{"compound": "PbCd3S4", "space_group": "No. 121", "method": "LDA", "electron band mass [m₀]": 0.62}
{"compound": "Cd3SnSe4", "space_group": "No. 121", "method": "mBEEF", "remark": "doubtful", "electron band mass [m₀]": 0.82}
{"compound": "Rb2ZnH4", "space_group": "I4/mmm", "method": "LDA", "electron band mass [m₀]": 0.32}
{"compound": "LiAg4F5", "space_group": "No. 87", "method": "r2SCAN", "electron band mass [m₀]": 0.66}
{"compound": "RbIn2TlSe4", "space_group": "No. 187", "method": "PBEsol", "electron band mass [m₀]": 0.28}
{"compound": "Sr3Zn3Bi2AsH3", "space_group": "No. 146", "method": "r²SCAN+SOC", "electron band mass [m₀]": 0.08}
{"compound": "K2PbSnP2", "space_group": "No. 156", "method": "r2SCAN", "electron band mass [m₀]": 0.14}
{"compound": "MgAg2SnSe3Te", "space_group": "No. 8", "method": "r2SCAN", "electron band mass [m₀]": 0.09}
{"compound": "Sc4InGaN6", "space_group": "No. 10", "method": "PBEsol", "remark": "doubtful", "electron band mass [m₀]": 0.43}
{"compound": "RbScC2O6", "space_group": "No. 148", "method": "LDA", "electron band mass [m₀]": 0.98}
{"compound": "RbAsSe3", "space_group": "No. 71", "method": "r2SCAN", "electron band mass [m₀]": 0.53}
{"compound": "MgCd2Hg2O5", "space_group": "No. 1", "method": "HSE06", "electron band mass [m₀]": 0.16}